Computed values

DFT-HSE06 predicts that the W$_{Ga}$ defect in ordered Ga$_{0.125}$Al$_{0.875}$N [No. 8] (ordered phase of the alloy) (remark: spin-orbit coupling matters here, and is left out; less sure for a partly filled d or f shell; the host's gap may be too narrow) has a (+3/+2) level relative to the valence band maximum of 1.61 eV, a (+3/+2) level's depth below the conduction band minimum of 3.62 eV, a (+2/+1) level relative to the valence band maximum of 2.20 eV, a (+2/+1) level's depth below the conduction band minimum of 3.03 eV, a (+1/0) level relative to the valence band maximum of 3.99 eV and a (+1/0) level's depth below the conduction band minimum of 1.24 eV.
PBEsol on r2SCAN geometries gives C on N's site at the coherent twin boundary on (111) in BN [F-43m] (a rotation twin, charge -1) (remark: not checked against measurements) a dopant segregation energy at the site closest to the fault plane, taken from the side of the polar fault with the lower dopant energy, negative values meaning segregation is favored of 0.042 eV and a dopant segregation energy at the most favorable site near the fault, taken from the side of the polar fault with the lower dopant energy, negative values meaning segregation is favored of -0.023 eV.
ωB97M-V//ωB97X-D3(BJ) gives the gas-phase dissociation ZnMe(NiPr2)⁻ → Zn(NiPr2) + CH3⁻ (remark: not checked against measurements; the ion is at best metastable) an energy change on dissociation at 0 K of 2.82 eV.
optB88-vdW//PBE0-D3(BJ) gives the gas-phase reaction tmeda → CH3N(CH3)CHCH2 + HN(CH3)2 (tmeda: tetramethylethylenediamine) (remark: the same calculation in ωB97M-V missed its lab check on main-group barriers) an enthalpy barrier at 298 K for one step of 241.8 kJ/mol.
DFT (LDA) gives La-substituted wurtzite GaN (8.33% cation-site substitution) (unstressed, disorder represented by a single Ga$_{44}$La$_{4}$N$_{48}$ quasirandom cell) (remark: not checked against measurements) an open-circuit LA velocity along c, v$_{L}$^D of 7.40 km s⁻¹.
B3LYP-D4/C-PCM gives HF attack on a Ge(OH)$_{3}$-SnH$_{3}$ cluster representing GeSn with Ge–Sn bond rupture in aqueous medium (3 extra explicit H2O, [etchant] = 1 M, associative pathway) (remark: this method missed its lab check) a free-energy increase ΔG at 25 °C between the two states identified by ωB97M-V as setting the barrier of 143.4 kJ/mol.
scalar-relativistic Hartree-Fock gives an isolated pair of neutral Cr and Zn atoms (lowest electronic state found, relative to the separate atoms) (remark: not checked against measurements) an interaction potential at an internuclear distance of 1.2 Å of 41.54 eV, an interaction potential at an internuclear distance of 1.3 Å of 28.04 eV, an interaction potential at an internuclear distance of 1.4 Å of 19.07 eV, an interaction potential at an internuclear distance of 1.5 Å of 13.21 eV, an interaction potential at an internuclear distance of 1.6 Å of 9.289 eV and an interaction potential at an internuclear distance of 1.8 Å of 4.711 eV.
LAK on r2SCAN geometries gives an O atom (bonded to 3 In and 1 Ga; to 2 In, 1 Ga and 1 Zn without the defect; 2.55 Å from the defect) at an O vacancy holding two H (charge 0; as two H on metals; the missing O was bonded to 3 In and 1 Zn; nearest metals In at 2.0 Å, In at 2.2 Å, In at 2.3 Å, Zn at 3.1 Å and Ga at 3.6 Å) in a-InGaZnO (In:Ga:Zn = 2:1:1) (remark: such values missed their lab check; a learned potential made the glass) a ¹⁷O quadrupole coupling constant (C_Q) of 2.23 MHz.
LAK on r2SCAN geometries gives a Ga atom (bonded to 4 O at 1.80 to 1.89 Å) (the lower in coupling of 2 such) in amorphous oxide of Ga and Zn in the atomic ratio 5:1 (defect-free, melt-quenched sample 2) (remark: such values missed their lab check; a learned potential made the glass) a NQCC C_Q for Ga-71 of -17.0 MHz.
DFT-HSE06 predicts that interstitial Mg in zinc-blende InAs [F-43m] (with the pure elements as reservoirs) (remark: a lower state may be missing; not checked against measurements) has a defect formation energy E^f for a mid-gap Fermi level of -0.44 eV, an energetically most favorable charge state, Fermi level halfway between VBM and CBM of 2 e and an E$_{f}$(q = +2, E$_{F}$ = E$_{VBM}$) of -0.87 eV.
DFT-HSE06 predicts that CuAl2-type Zr$_{2}$Ni (after r2SCAN structural relaxation) has a specific Sharvin conductance, (001) plane of 0.408 ×10¹⁵ S/m², a specific Sharvin conductance, (100) plane of 0.482 ×10¹⁵ S/m², a specific Sharvin conductance, (110) plane of 0.480 ×10¹⁵ S/m², a specific Sharvin conductance, (101) plane of 0.452 ×10¹⁵ S/m² and a specific Sharvin conductance, (111) plane of 0.471 ×10¹⁵ S/m².
transition-state theory with Eckart tunneling on ωB97M-V//ωB97X-D3(BJ) gives the gas-phase reaction Si(CH3)3(OCH3) + SiF(OH)(OSiH3)2 → Si(CH3)3(OSiF(OSiH3)2) + CH3OH (second reactant: a molecular model of a silanol beside a fluoride; surface modeled: silica) (remark: not checked against measurements) a log10 of the per-collision reaction probability at 100 °C in the high-pressure limit of -20.6, a log10 of the per-collision reaction probability at 200 °C in the high-pressure limit of -18.0, a log10 of the per-collision reaction probability at 300 °C in the high-pressure limit of -16.3 and a log10 of the per-collision reaction probability at 400 °C in the high-pressure limit of -15.1.